First-principles data

Al₂Bi₂Fe₂O₉ [Pbam]
functional: r²SCAN+U
energy of formation: -2.15 eV per atom

Au₁₀In₃ [P6₃/m]
functional: DFT (r2SCAN)
energy of formation: -0.13 eV per atom

BaCa₃Rh [P6₃/mmc]
functional: DFT (r2SCAN)
energy of formation: -0.24 eV per atom

In₂Pd₃SnY₃ [Amm2]
functional: DFT (r2SCAN)
energy of formation: -0.93 eV per atom

Bi₂CaMn₂ [P-3m1]
functional: r²SCAN+rVV10
energy of formation: -0.41 eV per atom

LaYPt10 [Pmmm]
functional: DFT (r2SCAN)
energy of formation: -0.78 eV per atom

In₂LaSr [P2₁/m]
functional: DFT (r2SCAN)
energy of formation: -0.60 eV per atom

Ca2Rh3P3 [Immm]
functional: DFT (r2SCAN)
energy of formation: -1.09 eV per atom

C₇H₁₀FO₇PS [P-1]
functional: r²SCAN+rVV10
energy of formation: -0.79 eV per atom

Al₄CoEu₂Ge₂ [I4/mmm]
functional: DFT (r2SCAN)
energy of formation: -0.59 eV per atom

BaCl₆Te [C2/m]
functional: r²SCAN+rVV10
energy of formation: -1.57 eV per atom

Ba₃La₂Te₆Y [C2/m]
functional: r²SCAN+rVV10
energy of formation: -1.90 eV per atom